First-principles data

At the LAK on r²SCAN geometries level, a Ga atom (bonded to 4 O; 3.66 Å from the defect) at an O vacancy (charge 0; the missing O was bonded to 1 In and 1 Ga; nearest metals Ga at 1.6 Å, In at 1.7 Å, Ga at 2.8 Å, Zn at 3.0 Å and Ga at 3.7 Å) in a-In–Ga–Zn–O with cation ratio In:Ga:Zn = 1:4:1 (remark: such values missed their lab check; a learned potential made the glass) shows a quadrupole coupling C_Q of ⁷¹Ga of -12.5 MHz.